Computed values

According to ωB97M-V/SMD//B3LYP-D4 with no outer waters, [Sn(C10H12N2O8)]²⁻ in aqueous solution (roughly trigonal prismatic, singlet, ligand bound by 2 amine N and 4 carboxyl O; ligand, in any protonation state: ethylenediaminetetraacetate) has a lowest Wiberg bond order from Sn to the ligand's carboxyl O of 0.19, a highest Wiberg bond order from Sn to the ligand's carboxyl O of 0.28 and a Wiberg bond order from Sn to the ligand's amine N of 0.31.